monoclinic Ga2O3, interstitial silicon (Si_i), net charge +4 per defect, number density 1 x 10^20/cm^3, scattering by free charge carriers excluded / r2SCAN + T-matrix and Boltzmann transport (remark: this method missed its lab check on dopants that give free carriers; the defect's scattering is probably a little low; the longest shear waves are probably too slow; rough, as a distortion around the defect is nearly unstable) / mean phonon scattering rate at 1 THz due solely to defect-induced IFC changes: 350 ns⁻¹
ZnInGaO4 [R3m], zinc-site arsenic (AsZn), ordered approximant, net defect charge +1 e, 1×10²⁶ defects/m³, e-ph scattering omitted / r2SCAN + T-matrix and Boltzmann transport (remark: this method missed its lab check on dopants that give free carriers; the defect's scattering is probably a little low; the real, disordered material conducts heat much less well) / mean phonon scattering rate at 0.5 THz due solely to defect-induced IFC changes: 0.055 ns⁻¹ / mean phonon scattering rate at 1 THz due solely to defect-induced IFC changes: 1.2 ns⁻¹
ZnO, zinc-site copper (CuZn), defect charge +1, spin moment 2 μB, concentration 1·10²⁰ cm⁻³, neglecting scattering by free electrons and holes / PBEsol (partly with r2SCAN force constants) + T-matrix and Boltzmann transport (remark: the same calculation in r2SCAN missed its lab check on dopants that give free carriers; the defect's scattering is probably a little low; leaves out scattering by the defect's spin or reorientation; the change in the bonds probably reaches beyond the atoms calculated; from a small supercell, whose images affect the defect strongly; sensitive to a small gap between the defect's levels) / mean phonon scattering rate at 1.5 THz due solely to defect-induced IFC changes: 5.1 ns⁻¹ / mean phonon scattering rate at 2 THz due solely to defect-induced IFC changes: 23 ns⁻¹ / mean phonon scattering rate at 3 THz due solely to defect-induced IFC changes: 28 ns⁻¹ / mean phonon scattering rate at 4 THz due solely to defect-induced IFC changes: 22 ns⁻¹
3C-SiC, carbon-site lithium (LiC), net charge +1, 2 unpaired e⁻, Li relaxes off-site to a V-Li_i-like complex, 1E20 defects/cc, no scattering by free electrons or holes / HSE06 (partly with r2SCAN force constants) + T-matrix and Boltzmann transport (remark: the same calculation in r2SCAN missed its lab check on dopants that give free carriers; the defect's scattering is probably a little low; leaves out scattering by the defect's spin or reorientation; from a small supercell, whose images affect the defect strongly; rough, as a distortion around the defect is nearly unstable) / mean phonon scattering rate at 2 THz due solely to defect-induced IFC changes: 1100 ns⁻¹ / mean phonon scattering rate at 3 THz due solely to defect-induced IFC changes: 71 ns⁻¹ / mean phonon scattering rate at 4 THz due solely to defect-induced IFC changes: 230 ns⁻¹ / mean phonon scattering rate at 6 THz due solely to defect-induced IFC changes: 190 ns⁻¹ / mean phonon scattering rate at 8 THz due solely to defect-induced IFC changes: 160 ns⁻¹ / mean phonon scattering rate at 12 THz due solely to defect-induced IFC changes: 150 ns⁻¹